Q: What does rev-vdW-DF2//r²SCAN+rVV10 give for a neutral Te atom on Si's site in hydrogen-covered silicon (001)-2×1 surface with its in-plane lattice parameter changed by −1.5% (2.29 nm² surface cell) (remark: r2SCAN+rVV10 missed its lab check)?
A: The E_seg (layer 9 → layer 1), with that site's H released as ½ H₂(g), negative if favorable is -1.55 eV.